the reaction Ru(EtCp)2* → Ru(EtCp)* + (EtCp)* on Ru(0001) precovered with 7.5 CO per nm² (1.59 nm² cell) was studied in optB88-vdW//rev-vdW-DF2 (remark: the same calculation in rev-vdW-DF2 missed its lab check on clean surfaces' barriers; any barrier to entering the layer is left out; DFT didn't follow the whole path), where its transition-state energy referenced to the vapour-phase reactant equals -0.53 eV. Within DD-r2SCAN, Sr_Zr-Ti_Zr in monoclinic ZrO₂ (P2₁/c) (most stable geometry for each charge state) (remark: the pair may not be bound; not checked against measurements) is found to have a ΔV_rel (q = -3, EF = EV) of 15.9 Å3 and a ΔV_rel (q = -3, EF = EC) of 15.0 Å3. amorphous indium gallium zinc oxide (In:Ga:Zn = 4:1:1 in atomic ratio) with interstitial hydrogen was studied in HSE06 + transition-state theory with r2SCAN prefactors (remark: a learned potential made the glass; the activation energy is too high, to judge by measurements), where its sample-to-sample σ of the diffusion activation energy Ea(D), charge +1, temperature range 100–400 °C equals 0.25 eV. The point defect Zn_Rh in RhSi (Pnma) (element-rich limits at μi = μi(pure element) or where a vacancy formation energy reaches zero, other compounds neglected) was studied in PBEsol on r2SCAN geometries (remark: not checked against measurements), where its Zn impurity formation energy in the Rh-rich limit, referenced to bulk Zn equals 2.10 eV and its Zn impurity formation energy in the Si-rich limit, referenced to bulk Zn equals 0.33 eV.